Computed values

SiH2(NEt2)2 adsorbed on bare MgO(100), associative (non-dissociative) adsorption at 0.57 nm⁻² | RPBE-D3//r2SCAN+rVV10 (remark: not checked against measurements) | adsorption energy (negative if bound): -2.04 eV
decomposition of adsorbed MoO(CH3)Cl3 to adsorbed MoOCl3 and adsorbed CH3 on the Mo(111) surface | harmonic transition-state theory on r2SCAN+rVV10//rev-vdW-DF2 (remark: the same calculation in rev-vdW-DF2 missed its lab check on barriers; only an estimate, as no saddle converged; a reactant or product has no intact minimum; further bonds break past the saddle) | log10 of the forward rate constant in s⁻¹ (200 °C): 2.9 | log10 of the forward rate constant in s⁻¹ (300 °C): 4.9 | log10 of the forward rate constant in s⁻¹ (400 °C): 6.4
a-SiO2 surface at a coverage of 4.1 OH/nm², band of the torsion of OH bonded to Si (the lower in wavenumber of 2 such; one mode per cell) at the reacting site after the step O-H* + SiMe3(NMe2) → O-SiMe2(NMe2)* + CH4, 1.5 nm² surface cell | r2SCAN+rVV10 (remark: such values missed their lab check in r2SCAN+rVV10; one small patch, and a learned potential made the glass; noisy force constants; the product may have lower forms) | harmonic wavenumber: 808 cm-1
tetragonal (P42/nmc) ZrO2 with Ge on 3.12% of the cation sites and Ti on 3.12% of the cation sites, stress-free, one quasi-random Zr30GeTiO64 cell | HSE06 (remark: not checked against measurements; the cell is held, and may deform if free) | mean optical permittivity: 4.72
the gas-phase reaction Zr(OMe)4 + HF → ZrF(OMe)3 + MeOH | PBE0-D3(BJ) (remark: not checked against measurements) | reaction enthalpy at 298 K: -47.5 kJ/mol | reaction entropy at 298 K and 1 bar: 24 J/(mol K)
SiH2(NMe2)2 adsorbed on Ir(111), with a quarter layer of O in fcc hollows (2×2), coverage 0.98 per nm², intact | r2SCAN+rVV10 (remark: not checked against measurements; at best metastable, as a reacted form is lower in r2SCAN+rVV10) | adsorption energy (negative if bound): -1.83 eV
bare Cu(111), O atom (in C5MoO5; bonded to C; one of 5 alike) of the adsorbed product of the step Mo(CO)6 → Mo(CO)5* + CO*, coverage 1.14 per nm² | PBEsol ΔSCF on r2SCAN+rVV10 geometries (remark: not checked against measurements; the product may have lower forms) | core-level O 1s binding-energy shift (relative to O bonded to C in gaseous hexacarbonylmolybdenum, after adding the adsorbate-free surface's work function): -2.50 eV
the reaction SiHI* → SiH* + I* on Si-terminated tetragonal MoSi2(112) | RPBE//rev-vdW-DF2 (remark: not checked against measurements; the surface itself rearranges) | reaction energy (each species adsorbed separately): -0.38 eV
a single Au adatom on Ru(0001) | transition-state theory on RPBE with r2SCAN+rVV10's prefactor (remark: the same calculation in r2SCAN+rVV10 missed its lab check on barriers; only a scale, as the barrier is under 3 kT) | rate per path of hopping in the easiest direction (100 °C): 6.5e+10 s⁻¹ | rate per path of hopping in the easiest direction (250 °C): 1.4e+11 s⁻¹ | rate per path of hopping in the easiest direction (400 °C): 2.2e+11 s⁻¹
MoBr(CO)⁻ + CO⁺ ion-pair channel of gas-phase MoBr(CO)2 under electron impact | CCSD(T)//ωB97X-D3(BJ) (remark: not checked against measurements; a ground state's spin is unsure) | thermochemical threshold energy at 0 K: 13.66 eV
gas-phase dissociative electron attachment e⁻ + PdCl2(PMe3) → PdCl2⁻ + PMe3 | B2GP-PLYP-D3(BJ)//ωB97X-D3(BJ) (remark: not checked against measurements) | thermochemical threshold energy at 0 K: -0.68 eV
H-covered (000-1) surface of GaN, reaction GaH(g) + H* → GaH2* (insertion in a surface bond) at a surface N atom, H adatoms at 0.75 per surface atom, 1.05 nm² cell | r2SCAN+rVV10 | zero-point correction to the activation barrier (from the adsorbed state): -0.16 eV | zero-point correction to the transition-state energy (relative to the separated reactants): -0.10 eV | zero-point correction to the adsorption energy before reaction: 0.06 eV | zero-point correction to the reaction energy (from the separated reactants to the product): 0.00 eV
polar orthorhombic (Pca21) HfO2 with Ba on 3.12% of the cation sites and compensating vacancies on 1.56% of the O sites, (001) film, -1% biaxial strain, Hf31BaO63 SQS cell, single domain, axis 1 = long axis, axis 3 ∥ P (fluorite reference) | LDA (remark: not checked against measurements) | piezoelectric constant e33: -1.29 C/m² | piezoelectric constant e31: -0.98 C/m² | piezoelectric constant e32: -1.53 C/m² | piezoelectric constant e15: -0.07 C/m² | piezoelectric constant e24: 0.68 C/m²
gaseous H2NCH2CH2NH2, name: ethylenediamine | ωB97M-V without VV10//ωB97X-D3(BJ) | dipole moment: 1.93 D | mean static electronic polarizability: 6.99 Å³
the reaction Al(CH3)2* + TiF4* → Al(CH3)2F* + TiF3* on Al-terminated γ-TiAl(110) | optB88-vdW//rev-vdW-DF2 (remark: this method puts whole depositions too far uphill) | reaction energy (each species adsorbed separately): 0.29 eV
bare C54-TiSi2(001), N atom (in C2H6NSn; bonded to 2 C and Sn) of reacted Sn(NMe2)4 (split into C2H6NSn (on Si and Ti), 2 × C2H6N (on Ti) and C2H6N (on Si)), coverage 0.64 per nm² | PBEsol ΔSCF on r2SCAN+rVV10 geometries (remark: its lab check passed, but had no case like this; the thin slab distorts; the surface is metastable, as it has a lower form; other products may be lower) | core-level N 1s binding energy (from the Fermi level, calibrated to one measured line): 397.95 eV